Simulation summary

1. the gas-phase addition MoOF4 + SiH4 → MoH(SiH3O)F4: r2SCAN-D4//ωB97X-D3(BJ) (remark: not checked against measurements) activation enthalpy at 298 K relative to the separated reactants on the singlet surface 121.8 kJ mol⁻¹
2. monoclinic HfO₂ (P21/c) alloyed with Te at 12.5% of the metal sites, cell and ions relaxed to zero stress, single Hf₂₈Te₄O₆₄ SQS cell: HSE06 (remark: not checked against measurements) mean optical dielectric constant 4.47
3. am-InGaZnO₄, Ga atom (bonded to 4 O; 3.47 Å from the defect) at an O vacancy (charge +2; the missing O was bonded to 1 In and 3 Zn; nearest metals Zn at 2.0 Å, Zn at 2.1 Å, In at 2.3 Å, Zn at 2.6 Å and In at 3.2 Å): r2SCAN (remark: not checked against measurements; a learned potential made the glass; without the cell's charged background, about 0.2 eV higher per unit of positive charge; with the core hole its sign may differ) ΔEB(Ga 1s, initial state) with respect to the pristine-film Ga average -0.02 eV, defect-induced initial-state shift in the Ga 1s binding energy of the same atom -0.01 eV
4. Ni(CO)₂* → Ni(CO)* + CO* on Ni-terminated δ-Ni₂Si(100) (b < a < c): harmonic transition-state theory on optB88-vdW//rev-vdW-DF2 (remark: the same calculation in rev-vdW-DF2 missed its lab check on barriers) 200 °C forward rate constant, log10(k/s⁻¹) 12.2, 300 °C forward rate constant, log10(k/s⁻¹) 12.4, 400 °C forward rate constant, log10(k/s⁻¹) 12.5, log10 of the site-normalized backward rate constant in s⁻¹ at unit coverages, 300 °C 8.2
5. one Na atom on free-standing pristine monolayer 1T-HfS2, at the transition state for passing through: r2SCAN+rVV10 (remark: the spin state depends on the k-mesh) μ_Na (Hirshfeld) 0.00 Bohr magnetons, total magnetic moment 1 Bohr magnetons
6. F/NH-terminated β-Si₃N₄(0001) (6.0 F/nm², 6.0 NH/nm²), reaction Si* + F* + H2(g) → SiH* + HF(g) at a top Si atom (originally bonded to 3 N and 1 F), simulation cell with a 1.50 nm² cross-section parallel to the surface: HSE06-D3(BJ)//r2SCAN+rVV10 (remark: not checked against measurements) ΔE of ligand uptake 1.37 eV
7. TaSi2 (P6222), randomly placed Ta vacancies, 12.2 per 100 lattice sites, or 37% of the Ta sites, atoms at rest, averaged over directions: PBEsol + Kubo-Greenwood (remark: not checked against measurements) electrical resistivity in the T → 0 limit 180 micro-ohm cm, residual resistivity per unit defect concentration 15 μΩ cm per % of sites
8. polar orthorhombic (Pca21) HfO₂ with Ba on 3.12% of the cation sites and compensating vacancies on 1.56% of the O sites, (111)-oriented film at +1% epitaxial strain, biaxial, one Hf₃₁BaO₆₃ special quasirandom structure, uniform switching through the t-phase: PBEsol (remark: the same calculation in r2SCAN+rVV10 missed its lab check; the tetragonal structure is distorted; real films switch at far lower fields) Ec (intrinsic, max. path slope, forward) 18.7 MV/cm, intrinsic coercive field for backward switching, from the steepest slope of the energy path 9.1 MV/cm
9. GeH₃F⁺(g) dissociating from its rearranged geometry to GeH₃⁺(g) and F(g): ωB97M-V//ωB97X-D3(BJ) (remark: not checked against measurements) ΔE_diss(0 K) 3.18 eV
10. antipolar Pbca Hf₀.₅Zr₀.₅O₂ co-doped with 6.25% Gd and 3.12% Ge on the cation sublattice and charge-compensated by 1.56% vacancies on the O sublattice, cell and ions relaxed to zero stress, single Zr₁₅Hf₁₄Gd₂GeO₆₃ SQS cell: r2SCAN+rVV10 unit-cell volume per cation site 33.55 Å^3
11. H-covered Ru(0001) (θ = 1 ML, fcc sites), C atom (in C4HF6; bonded to 3 F and C) of reacted hexafluorobutadiene (turned into C4HF6 (with H from the slab, on Ru)), coverage 0.99 × 10¹⁴ cm⁻²: r2SCAN ΔSCF on r2SCAN+rVV10 geometries (remark: not checked against measurements; other products may be lower) chemical shift of the carbon 1s binding energy relative to C with 2 F and one C as neighbours in C₄F₆ vapour after adding the work function of the surface without adsorbate 0.14 eV, initial-state contribution to the C 1s core-level shift relative to C bonded to 2 F and C in gas-phase C₄F₆ (work function of the adsorbate-free surface added) 1.47 eV, final-state contribution to the C 1s core-level shift relative to C bonded to 2 F and C in gas-phase C₄F₆ after adding the work function of the adsorbate-free surface -1.33 eV
12. perovskite phase of NaTaO₃, (001) epitaxial film at a biaxial misfit strain of +1%, P21/m phase, pseudocubic axes chosen so that a ≤ b: LDA (remark: the same calculation in PBEsol on the r2SCAN+rVV10 structure missed its lab check) ε∞ along a 5.33, ε^∞_bb 5.32, high-frequency dielectric constant along c 5.28
13. a 4-layer stack of WSe2 in AbA BcB CaC AbA stacking, sites lettered from the bottom, anions in capitals, doped by two symmetric gates, carriers at 300 K, atoms held fixed: LDA (remark: not checked against measurements) fraction of carriers in layer 1 from the bottom at an electron density of 0.3×10¹³ cm⁻² 0.31, fraction of carriers in layer 2 from the bottom at an electron density of 0.3×10¹³ cm⁻² 0.40, fraction of carriers in layer 3 from the bottom at an electron density of 0.3×10¹³ cm⁻² 0.23, fraction of carriers in layer 4 from the bottom at an electron density of 0.3×10¹³ cm⁻² 0.06, fraction of carriers in layer 1 from the bottom at an electron density of 1×10¹³ cm⁻² 0.31, fraction of carriers in layer 2 from the bottom at an electron density of 1×10¹³ cm⁻² 0.38
14. polar orthorhombic (Pca21) Hf₀.₅Zr₀.₅O₂ with Cr on 18.8% of the cation sites and compensating vacancies on 4.69% of the O sites, cell and ions relaxed to zero stress, single Hf₁₃Zr₁₃Cr₆O₆₁ SQS cell: r2SCAN (remark: not checked against measurements) mean optical dielectric constant 4.96
15. isolated slab with 8 metal-atom layers built from bulk P42/nmc HfO₂ in the (112) orientation, 3 adsorbed NH₃ per face per 36 Å² surface unit cell, indices based on a 3.6 × 3.6 × 5.2 Å unit cell: r2SCAN+rVV10 (remark: not checked against measurements; the film left that phase as it relaxed, and what it became depends on the search; some molecules are loosely bound and turn easily; sensitive to the arrangement of H; the k-mesh can miss a band edge) average ionization potential of the two surfaces 5.08 eV, EA (average of both surfaces) 0.81 eV, calculated Eg (counting any surface states) 4.3 eV
16. tetragonal LaC₂, r2SCAN-relaxed structure: r2SCAN + Boltzmann transport with a constant mean free path (remark: this method missed its lab check) ordinary low-field Hall coefficient RH for B ∥ a at 295 K (negative for electrons) -2.71 ×10⁻¹⁰ m³/C, low-field ordinary RH (295 K, H ∥ c) -2.80 ×10⁻¹⁰ m³/C, ordinary ⟨RH⟩ (295 K, B → 0, orientation average) -2.74 ×10⁻¹⁰ m³/C
17. Mo(110) with 3.6 O/nm² on the terrace, etch step *MoO2 + *O → MoO3(g) (the Mo is an adatom, and takes O from the terrace), simulation cell with a 1.12 nm² cross-section parallel to the surface: transition-state theory on r2SCAN+rVV10 (remark: not checked against measurements; a lower path may exist; the products lie above the transition state) log10 of the rate coefficient for barrier crossing in s⁻¹ at 25 °C -10.2, log10 of the rate coefficient for barrier crossing in s⁻¹ at 250 °C -0.1, log10 of the rate coefficient for barrier crossing in s⁻¹ at 600 °C 5.2
18. the reaction Rh(Cp)* → Rh* + (Cp)* on Rh(111) precovered with 7.9 CO per nm², 1.01 nm² cell: rev-vdW-DF2 (remark: this method missed its lab check on clean surfaces' barriers; a lower path may have been missed; DFT didn't follow the whole path) ETS − EIS, with the adsorbed reactant as initial state 1.67 eV, Ea,rev (from separately adsorbed products) 1.01 eV
19. polar orthorhombic Hf₀.₅Zr₀.₅O₂ (space group 29) with a cation-site Ce fraction of 18.8%, zero stress, single Hf₁₃Zr₁₃Ce₆O₆₄ SQS cell, homogeneous polarization switching with polar and spacer layers interchanged: LDA (remark: not checked against measurements) ferroelectric switching barrier 16.7 meV per formula unit, ΔE between final and initial polarization states, E_final − E_initial, with dopants kept on their original sites 2.8 meV per formula unit, spontaneous polarization Ps (half the switched charge along c) 45.7 μC/cm2
20. bare Cu(111), (cyclopentadienyl)tris(dimethylamido)hafnium adsorbed, 0.88 nm² cell: transition-state theory on rev-vdW-DF2//r2SCAN+rVV10 (remark: this method missed its lab check on desorption; crowded by its periodic images) log10(k_des/s⁻¹) for molecular desorption at 150 °C 12.6
21. Si(111) with one F bonded to every outermost Si atom, etch step (*Si)3Si• + BCl3(g) → (*Si)3SiCl + BCl2(g) (the dangling bond taking Cl from BCl3), simulation cell with a 1.15 nm² cross-section parallel to the surface: transition-state theory on HSE06-D3(BJ)//r2SCAN+rVV10 with a ωB97M-V cluster correction (remark: r2SCAN+rVV10 missed its lab check on barriers; semilocal DFT tends to lower or remove radicals' barriers; the products lie above the transition state) log10 r (r in s⁻¹ per free site) from the gas phase at 1 Torr, 25 °C -15.2, log10 r (r in s⁻¹ per free site) from the gas phase at 1 Torr, 250 °C -7.6, log10 r (r in s⁻¹ per free site) from the gas phase at 1 Torr, 600 °C -3.3, log10 of the unimolecular rate constant in s⁻¹ at 25 °C, adsorbed state to transition state -9.1, log10 of the unimolecular rate constant in s⁻¹ at 250 °C, adsorbed state to transition state 0.3, log10 of the unimolecular rate constant in s⁻¹ at 600 °C, adsorbed state to transition state 5.3
22. gas-phase DI channel e⁻ + PtF₄ → 2e⁻ + PtF₃⁺ + F: B2GP-PLYP-D3(BJ)//ωB97X-D3(BJ) (remark: not checked against measurements; a ground state's spin is unsure) thermodynamic threshold energy at 0 K 14.53 eV
23. gas-phase dissociative electron attachment e⁻ + SiMe3(OH) → SiMe3⁻ + OH: ωB97M-V//ωB97X-D3(BJ) (remark: not checked against measurements) thermodynamic threshold energy at 0 K 4.73 eV
24. PF₃* on Ni/Si-terminated NiSi(111) with Si* preadsorbed at 13.0 nm⁻², 1.54 nm² of surface per periodic cell: rev-vdW-DF2 (remark: this method missed its lab check on clean surfaces; the search may have missed a lower arrangement of the layer) adsorption energy (negative values indicate binding) -0.32 eV
25. aqueous conversion of [Fe(C4H4O6)(H2O)3] (octahedral, quintet, ligand bound by 1 alcohol OH and 2 carboxyl O, protonated at alcohol O and coordinated alcohol O) to [Fe(C4H4O6)(H2O)4] (octahedral, quintet, ligand bound by 2 carboxyl O, protonated at alcohol O ×2), balanced by liquid water; ligand, in any protonation state: L-tartrate: r2SCAN-D4/SMD//B3LYP-D4 with no outer waters (remark: not checked against measurements) ΔG° at 25 °C 3.2 kJ mol⁻¹
26. α-AlF₃, N at the F position: r2SCAN with HSE06 band edges (remark: an unsure finite-size correction; the host's gap may be too narrow) (-/2-) defect level above the top of the valence band 9.58 eV, (-/2-) defect level below the bottom of the conduction band 0.94 eV
27. interstitial N at the coincidence interface of NiAl(110) with bcc Ta(110), one impurity atom per 0.70 nm², near-coincidence match of 2:3 surface cells, in-plane rotation 0°, misfit accommodated by straining the tantalum 0.1% and 0.1%: r2SCAN (remark: not checked against measurements; an idealized interface, with no sites tried inside the Ta) interstitial segregation energy from bulk NiAl at the lowest-energy segregation site (negative if exothermic) -4.07 eV
28. ferroelectric Pca2_1 Hf₀.₅Zr₀.₅O₂(001) film sandwiched between Mo(110) electrodes under short-circuit conditions, 8 cation planes thick, ordered alloy, bcc Mo strained to fit the film, abrupt single-domain model, polarization counted from cubic fluorite, with 1/2 O added and 1/2 H added for each outermost cation at its top interface, at the bottom electrode: PBEsol on r2SCAN+rVV10 geometries (remark: the same calculation in r2SCAN+rVV10 missed its lab check; includes any change in the interface's bonding) change in electron Schottky barrier height on polarization reversal (P away from minus toward the electrode) 0.18 eV
29. the aqueous cleavage of the Si-O bond of Si(OH)3-OB(OH)2 (a cluster model of borosilicate glass) by HF2⁻, 3 further explicit waters, etchant at 1 mol/L, associative path: ωB97M-V/SMD//B3LYP-D4 (remark: this method missed its lab check) ΔG of the reactant complex vs. separated reactants (25 °C) 5.2 kJ mol⁻¹, G(TS1) − G(separated reactants) for Si–F formation at 25 °C 30.5 kJ mol⁻¹, Gibbs free energy of the first intermediate (adduct) relative to the separated reactants at 25 °C 20.0 kJ mol⁻¹, relative Gibbs energy of TS2 (hydrogen transfer, 25 °C, separated reactants as zero) 34.2 kJ mol⁻¹, relative free energy at 25 °C of the adduct formed as the second intermediate, with the sum of the isolated reactants set to zero 24.5 kJ mol⁻¹, ΔG(separated reactants → Si-O cleavage TS3) at 25 °C 33.6 kJ mol⁻¹
30. one Sc atom on free-standing monolayer 1H-NbS2 with one S vacancy in the upper face: rev-vdW-DF2 (remark: not checked against measurements) through-sheet diffusion barrier from above, starting at the landing site 2.49 eV, energy barrier for penetration through the sheet from below, measured from the landing site 2.49 eV
31. decomposition of adsorbed Co(PF₂)(PF₃) to adsorbed Co(PF₃) and adsorbed PF₂ on Al/Co-terminated CoAl(110): RPBE//rev-vdW-DF2 (remark: this method puts whole depositions too far uphill) ΔE_rxn (species adsorbed separately) 0.10 eV
32. short-circuited TiC(001)/KNbO₃(001)/TiC(001) heterostructure with KNbO₃ in the tetragonal P4mm phase, 16 cation planes thick, ending in NbO2 below and KO above, rock-salt TiC strained to fit the film, abrupt single-domain model, polarized away from the top interface: r2SCAN+rVV10 (remark: the same calculation in HSE06 missed its lab check; the electrode is strained by up to 8.1%; sensitive to the k-mesh; carriers spilled into the film in r2SCAN+rVV10, so barriers and fields reflect a pinned band edge, not the interface) n-type SBH (polarization away from the interface) 0.19 eV, n-type SBH (polarization into the interface) -0.48 eV, hole barrier height for polarization directed away from the interface 1.78 eV, hole Schottky barrier height with polarization pointing toward the interface 2.45 eV